Computed values

Nb (niobium metal) (space group Im$\bar{3}$m, no. 229), shear plane (110), shear direction [001], remaining stresses zero by DFT-r2SCAN -> d(Nb–Nb) (most elongated Nb–Nb bond, shear strain γ = 0%) 2.861 angstrom, d(Nb–Nb) (most elongated Nb–Nb bond, shear strain γ = 1.4%) 2.876 angstrom, d(Nb–Nb) (most elongated Nb–Nb bond, shear strain γ = 2.4%) 2.884 angstrom